Simulation summary

## Sc2Ru12P7 (P-6, No. 174), DFT-r2SCAN optimised crystal structure
PBEsol + Boltzmann transport with a constant mean free path results
remark: the same calculation in r2SCAN missed its lab check; so anisotropic that a polycrystal's value can lie far from the mean
Hall carrier concentration n_H at 295 K (from the magnitude of the mean R_H): 1.69 ×10²² cm⁻³
ratio of Hall mobility to mean free path (in nm) at 295 K: 1.40 cm²/(V s)

## TiP-type hafnium monophosphide (P63/mmc, No. 194), DFT-r2SCAN optimised crystal structure
DFT-PBEsol results
a-axis ρ₀λ figure of merit in the constant-mean-free-path approximation: 23.0 ×10⁻¹⁶ Ω m²
c-axis ρ₀λ figure of merit in the constant-mean-free-path approximation: 38.3 ×10⁻¹⁶ Ω m²
product of bulk resistivity and electron mean free path ρ_0λ (constant λ, conductivity averaged over directions): 26.5 ×10⁻¹⁶ Ω m²

## Y3NiAl3Ge2 (P-62m), r2SCAN structure
LAK + Boltzmann transport with a constant relaxation time results
remark: the same calculation in r2SCAN missed its lab check on Hall coefficients for a constant mean free path; a component's sign depends on the scattering that is assumed
low-field ordinary Hall constant at 295 K for a field applied along the a direction (positive if hole-like): 0.471 ×10⁻¹⁰ m³/C
low-field ordinary Hall coefficient R_H at 295 K for B ∥ c: -2.86 ×10⁻¹⁰ m³/C
direction-averaged ordinary low-field Hall coefficient R_H at 295 K (negative for electrons): -0.639 ×10⁻¹⁰ m³/C

## otherwise H-terminated Si(110), band of the scissor of SiH2 bonded to two Si (one mode per cell) at the reacting site before the step Si2H5* → SiH* + SiH4(g) (at two bonded surface atoms (Si-Si2H5 and Si-H)), computational cell 1.3 nm² in area
r2SCAN+rVV10 results
remark: not checked against measurements; this method's intensities are noisy on Si and Ge, and weak ones by twofold or more
infrared band strength per cell for out-of-plane polarisation: 8.7 km/mol

## densified a-SiO2, reaction Si-O + H2O → Si-OH + H-O of one molecule with one Si-O bond, attack on Si bonded to 4 O, cleaving one typical 1.61 Å bond to O that bridges 2 Si at 143°
transition-state theory on r2SCAN+rVV10 results
remark: not checked against measurements; the glass is a bond-switching model; other bonds change too; may be several orders of magnitude too high; no tunnelling or back reaction
log₁₀ k_eff (effective rate per bond in s⁻¹, equilibrium with 1 bar gas, 25 °C): -22.5

## indium gallium zinc oxide (P2/m, No. 10), point defect Zn_In, Ga and Zn ordered in rows, charge -1, on the In site with 6 O at 2.15 to 2.21 Å, atom: Zn with 6 O at 2.09 to 2.22 Å, part of the defect
HSE06 ΔSCF on r2SCAN geometries results
remark: such values missed their lab check, which had only other elements
Zn 2p core-level binding energy shift from the defect-free crystal: -0.35 eV

## *WOCl2 → *WOCl + *Cl over W(110)
harmonic transition-state theory on optB88-vdW//rev-vdW-DF2 results
remark: the same calculation in rev-vdW-DF2 missed its lab check on barriers
log10 k_fwd (s⁻¹) at 200 °C: 10.2
log10 k_fwd (s⁻¹) at 300 °C: 10.6
log10 k_fwd (s⁻¹) at 400 °C: 10.9
log10 of the reverse rate coefficient in s⁻¹ per surface site at 300 °C, for unit coverages of the reacting species: 3.6

## zinc blende Al0.67Sc0.33N with P on 8.33% of the anion sites, zero pressure, one Al32Sc16P4N44 SQS
DFT (LDA) results
remark: the same calculation in HSE06 missed its lab check
calculated band-gap energy (counting any defect levels): 1.51 eV